Simulation summary

| crystal | symmetry | case | functional | remark | result |
|---|---|---|---|---|---|
| monoclinic zirconia | #14 | Ti–F defect pair (Ti_Zr–F_O), charge -1, spin 1, on the O site with 3 Zr at a mean 2.09 Å, about C1 symmetry, nucleus: Zr with 7 O at 2.09 to 2.27 Å, 3.28 Å from the atom with the most spin | PBEsol on HSE06 geometries | not checked against measurements | quadrupole coupling eQVzz/h of ⁹¹Zr 12.8 MHz |
| ordered Hf0.5Zr0.5O2 | #7 | Ga–C defect pair (Ga_Hf–C_O), polar orthorhombic phase, Hf and Zr in alternate (001) planes, charge 0, spin 1/2, on the O site with 2 Hf and 1 Zr at a mean 2.11 Å, about C1 symmetry, nucleus: Zr with 7 O at 2.03 to 2.83 Å and 1 C at 2.31 Å, 2.31 Å from the atom with the most spin | DD-PBE0 on HSE06 geometries | this charge is never the stable one | quadrupole coupling eQVzz/h of ⁹¹Zr 23.5 MHz; net spin on the atom (in its Voronoi cell) -0.001 electrons |
| zircon (ZrSiO4) | - | substitutional P on the Si site (P_Si), charge -2, spin 1/2, about C1 symmetry, nucleus: Zr with 8 O at 2.10 to 2.34 Å, 3.1 Å from the atom with the most spin | DD-PBE0 on HSE06 geometries | this charge is never the stable one | quadrupole coupling eQVzz/h of ⁹¹Zr 33.5 MHz; net spin on the atom (in its Voronoi cell) 0.031 electrons |